Formula, Space group, System, Functional, Remark, Result, expt.
Ag6 S6 Te1, "R-3m, rhombohedral", -, DFT-r2SCAN, -, calculated VBM–CBM gap 0.00 eV, -
silicon(IV) selenide, "Ibam, orthorhombic", external pressure of 6 GPa, QSGW, -, calculated VBM–CBM gap 2.61 eV, SiSe2 (phase not stated) at ambient pressure: band gap = 2.4 eV
Lu6 O12 Te1, "R-3, rhombohedral", at the lattice parameters of Y6TeO12, DFT-HSE06, -, lowest zone-center optical phonon frequency (negative if imaginary) 79.03 cm^-1, -
xenon, "P63/mmc, hexagonal", external pressure of 3 GPa, HSE06+D3, -, lowest zone-center optical phonon frequency (negative if imaginary) 34.45 cm^-1, -
ordered Cs0.5Rb0.5BiS2, "C2, monoclinic", applied [100]–[010] shear of +2.4%, DFT-r2SCAN, -, lowest zone-center optical phonon frequency (negative if imaginary) 31.33 cm^-1, -
ordered MgS0.25Se0.5Te0.25, "P-4m2, tetragonal", -, PET-MAD-S 1.6 (machine-learned potential), -, bulk modulus K 47 GPa, -
tin niobate, "C2/c, monoclinic", uniaxially strained by -3.6% along [100], DD-RSH-CAM, -, calculated min. direct gap 2.909 eV, -
CoSi, Pnma, -, SCAN, -, calculated VBM–CBM gap 0.00 eV, -
Ge1 Pd1 Zr1, "P-62m, hexagonal", -, DFT-HSE06, -, calculated VBM–CBM gap 0.00 eV, -
Fe1 Ni1 Pt2, "P4/mmm, tetragonal", biaxially strained by -0.5% in the (001) plane, DFT-r2SCAN, -, magnetic moment per atom 1.28 μ_B/atom, -
Cu2CaGeTe4, I-42m, -, DFT-r2SCAN, -, lowest zone-center optical phonon frequency (negative if imaginary) 27.86 cm^-1, -
ordered BeZn2SeTe1.5S0.5, "Cm, monoclinic", -, DFT-PBEsol, -, longitudinal wave velocity of the polycrystalline aggregate 4.474 km/s; S-wave velocity of the polycrystalline material 2.474 km/s; elastic-constant Debye temperature TD 290.6 K, -
germanous chloride, "P212121, orthorhombic", -, HISS, -, calculated min. direct gap 3.775 eV, -
Pb7S3Se4, R3m, -, PET-OMAD-S (machine-learned potential), without LO-TO splitting, maximum zone-center phonon frequency (no LO-TO splitting) 210 cm^-1, -
nickel monoaluminide, "Pmmn, orthorhombic", -, PET-OMAD-S (machine-learned potential), -, bulk modulus K 144 GPa, NiAl (Pm-3m): bulk modulus = 166 GPa
MgCN2, R-3m, +1% uniaxial strain along [0001], QSGW, -, calculated min. direct gap 7.498 eV, -
Ag1 Pd7, "Fm-3m, cubic", -, EAM (force field), -, volume per atom 14.9 A^3/atom, -
tetragonal barium dioxide, "I4/mmm, tetragonal", uniaxially strained by -3% along [100], PET-MAD-S 1.6 (machine-learned potential), -, lattice thermal conductivity (κxx + κyy + κzz)/3 at 300 K 6.868 W m⁻¹ K⁻¹; in-plane (⊥ c) lattice thermal conductivity at 300 K 7.240 W m⁻¹ K⁻¹; phonon thermal conductivity along the c-axis at 300 K 6.123 W m⁻¹ K⁻¹; average lattice thermal conductivity of the isotopically pure crystal at 300 K 6.896 W m⁻¹ K⁻¹, -
SrAuP, P-6m2, -, AM05, -, DOS within ~0.2 eV of EF 0.285 states/eV per atom; average vF 4.079 10⁵ m/s; Hill-averaged shear modulus GH 39.69 GPa; VRH Young's modulus 100.4 GPa; elastic stiffness constant C11 153.7 GPa; elastic stiffness constant C12 66.76 GPa, -
Br4 I2 In1 Tl1 Zn1, "C2, monoclinic", -, DFT-HSE06, -, calculated min. direct gap 3.184 eV; hole eff. mass (directional harmonic avg.) 0.752 m₀, -
Cu1 Ni1 Y2, "Amm2, orthorhombic", -, DFT-PBEsol, -, bulk resistivity at room temperature 22.6 μΩ-cm, -
Al1 Hf1 Pd2, "P4/mmm, tetragonal", -, DFT-PBEsol, doubtful, bulk resistivity at room temperature 17.4 μΩ-cm, -
Au2 B2 C1 La1, "I4/mmm, tetragonal", -, vdW-DF, -, DOS within ~0.2 eV of EF 0.280 states/eV per atom, -
CoNiW2P4, P-3m1, -, SevenNet-l3i5 (machine-learned potential), -, lowest zone-center optical phonon frequency (negative if imaginary) 84.76 cm^-1, -
B1 Co2 Ni1 Y1, "P4/mmm, tetragonal", at the lattice parameters of YRh2NiB, r²SCAN+rVV10, -, DOS within ~0.2 eV of EF 0.469 states/eV per atom; spin polarisation in the vicinity of the Fermi level 14.36 %; max. atomic spin moment ms 1.650 Bohr magnetons, -
Ba1 Hf1 Mg1 Se4, "P4/nbm, tetragonal", -, DFT-PBEsol, -, "lowest zone-center optical phonon frequency (negative if imaginary) 32.67 cm^-1; direction-averaged optical dielectric constant 5.238; n_avg (long-wavelength limit, mean over directions) 2.289; linear birefringence (e-ray index minus o-ray index) -0.086", -
Ag2 Si1 Te4 Zn1, "I-4, tetragonal", -, DFT-r2SCAN, -, calculated VBM–CBM gap 1.08 eV, -
B2 Ca1 O6 Si1, "R-3, rhombohedral", -, AFQMC, -, crystal binding energy relative to isolated atoms 6.464 eV/atom, -
Sc2InAl2N5, I4mm, -, MS1, -, hole eff. mass (directional harmonic avg.) 0.546 m₀, -
ordered YAl0.5Ga0.5O2S, "I4mm, tetragonal", -, DFT-PBEsol, -, longitudinal wave velocity of the polycrystalline aggregate 6.691 km/s; S-wave velocity of the polycrystalline material 3.700 km/s; elastic-constant Debye temperature TD 499.8 K, -
ordered Mo0.5W1.5Ta, "Cmm2, orthorhombic", -, DFT-r2SCAN, -, formation energy from the elements -0.04 eV/atom, -
AsSeF, P21/m, -, rVV10, -, CBM effective mass 0.25 m₀, -